Computed values

With GGA-PBEsol, we obtain for the band of the O-H stretch of hydrogen-bonded OH bonded to Si (one mode per cell) at the reacting site before the step O-Ru(C5H5)* + HCOOH → O-Ru(O2CH)* + CpH (earlier: RuCp2 binds at O-H and loses Cp as CpH) on α-cristobalite SiO2(101) with 4.9 single silanols per nm² (1.6 nm² cell) a d_avg of the bonds involved in the stretching mode of 0.996 angstrom.